Ca2CdCuO4 [Cmmm, #65] by PBEsol -> energy of mixing from CaCuO2 and CaCdO2 in the P4/mmm structure -9.805 meV/atom